Formula  Space group  Case  Theory  Magnetic moment of Pd in the lowest-energy state [μ_B]  Relaxation volume in the lowest-energy state [Å^3]  Nearest palladium-zirconium separation in the lowest-energy state [Å]
ZrC  Fm-3m  Pd migration by the vacancy mechanism, on C's site, paired with a vacancy of C  DFT (r2SCAN)  0  15.7  2.51